the reaction cyclo[C(CHC)CH(O)CCHCHCH]* + O* → cyclo[C(CHC)CCHCHCCH(O)]* + OH* on Ru(10-15) was studied in harmonic transition-state theory on optB88-vdW//rev-vdW-DF2 (remark: the same calculation in rev-vdW-DF2 missed its lab check on barriers), where its 200 °C forward rate constant per site at unit coverages, log10(k/s⁻¹) equals -4.9, its 300 °C forward rate constant per site at unit coverages, log10(k/s⁻¹) equals -1.8, its 400 °C forward rate constant per site at unit coverages, log10(k/s⁻¹) equals 0.4 and its lg(k_rev/s⁻¹) at 300 °C, site-normalised, unit coverages equals 2.3.
CH3CO* dissociation to CH3C* + O* at the (110) surface of molybdenum was studied in harmonic transition-state theory on rev-vdW-DF2 (remark: this method missed its lab check on barriers), where its log10(kf/s⁻¹) at 200 °C equals 10.8, its log10(kf/s⁻¹) at 300 °C equals 11.2, its log10(kf/s⁻¹) at 400 °C equals 11.5 and its lg(k_rev/s⁻¹) at 300 °C, site-normalised, unit coverages equals -4.0.